## SbO2 [I41/amd]
SevenNet-l3i5 (machine-learned potential) results
enthalpy of formation: -1.19 eV per atom
experiment: Sb2O4 (phase not stated): formation enthalpy -908 kJ/mol (298 K)

## zinc-blende Si0.5Ge0.5 [F-43m]
GGA-PBE results
enthalpy of formation: 0.03 eV per atom

## AgInSn [Cm]
r2SCAN+rVV10 results
remark: doubtful: it includes the strain energy of another functional's geometry
enthalpy of formation: 0.03 eV per atom

## In2Ga2NSb3 [R3m]
GGA-PBE results
enthalpy of formation: 0.22 eV per atom

## TaVSe5 [I4mm]
GGA-PBEsol results
enthalpy of formation: -0.17 eV per atom

## Zr3AlC2 MAX phase [P63/mmc]
r2SCAN+rVV10 results
remark: doubtful: it includes the strain energy of another functional's geometry
enthalpy of formation: -0.90 eV per atom

## Pd3Ag3Sn2 [Pmm2]
r²SCAN results
remark: doubtful: it includes the strain energy of another functional's geometry
enthalpy of formation: -0.22 eV per atom

## Hg3Zn3S5Se [P3m1]
PET-OMat-S (machine-learned potential) results
enthalpy of formation: -0.43 eV per atom

## CsInTi2O6 [P4/mmm]
GGA-PBE results
enthalpy of formation: -2.18 eV per atom

## LiH2AlCO5 [Imma]
PBE+D3(BJ) results
enthalpy of formation: -1.86 eV per atom

## ordered Hf0.25Zr0.25Ti0.5S2 [P2/m]
PET-MAD-S 1.6 (machine-learned potential) results
remark: doubtful: it includes the strain energy of another functional's geometry
enthalpy of formation: -1.66 eV per atom

## SrMgVO4 [I4mm]
GGA-PBE results
enthalpy of formation: -2.44 eV per atom